First-principles data

| formula | symmetry | case | experiment | functional | remark | result |
|---|---|---|---|---|---|---|
| GaAs | P63/mmc | (11-20) surface, 7.5 Å film | GaAs (F-43m): work function = 4.7 eV (p-type) | rSCAN | doubtful | work function Φ 5.59 eV |
| Pt4SeS7 | P3m1 | sheet, 1 layer | - | HSE03 | - | theoretical Eg 2.25 eV |
| Mo6InAs | Pm-3 | - | - | GGA-PBEsol | - | a-axis lattice constant 4.984 Å |
| In3AlGa2N6 | P31m | - | - | GFN1-xTB (tight binding) | - | average volume per atom 14.9 Å³ per atom |
| marcasite-type RuP2 | Pnnm | (010) surface, 11.7 Å film | bulk RuP2 (Pnnm): optical gap = 0.8 eV (single crystal, 298 K, contains 0.85 wt% Sn from flux, optical absorption edge) | HSEsol | - | theoretical Eg 1.06 eV |
| AuCu3-type ScPd3 | - | Sn_Pd, 1 in 24 | - | GGA-PBE | doubtful: it includes the strain energy of another functional's geometry | energy of substitution -0.81 eV |
| Ta2NbC3 | P-3m1 | Ti_Nb, 1 in 4 | - | r²SCAN | - | a-axis lattice constant 3.153 Å; c lattice constant 7.717 Å; average of the 6 shortest interatomic distances from the doping site 2.218 Å; relative change in mean atomic volume -0.747 % |
| PdSe2 | Pa-3 | - | - | rev-vdW-DF2 | - | electronic DOS in a window of about ±0.4 eV centered on the Fermi energy 0.573 states/eV per atom |